* ZnTe [F-43m], -3% biaxial strain in the (110) plane, other dimensions held: GGA-PBE mean nearest-neighbour distance 2.616 angstrom, shortest Te–X distance (X in the first shell) 2.616 angstrom, largest Te–ligand distance in the first coordination shell 2.630 angstrom
* trigonal InGaAlAs3 [No. 156], +5.4% shear strain between [0001] and [11-20]: GGA-PBEsol mean nearest-neighbour distance 2.477 angstrom, shortest As–X distance (X in the first shell) 2.447 angstrom, largest As–ligand distance in the first coordination shell 2.629 angstrom
* rock-salt ScS, +1.5% biaxial strain in the (110) plane, other dimensions held: GGA-PBEsol mean nearest-neighbour distance 2.596 angstrom, shortest S–X distance (X in the first shell) 2.596 angstrom, largest S–ligand distance in the first coordination shell 2.615 angstrom
* rhombohedral AgCrS2 [No. 160], -4.5% biaxial strain in the (0001) plane, other dimensions held: GGA-PBEsol mean nearest-neighbour distance 2.315 angstrom, shortest S–X distance (X in the first shell) 2.295 angstrom, largest S–ligand distance in the first coordination shell 2.576 angstrom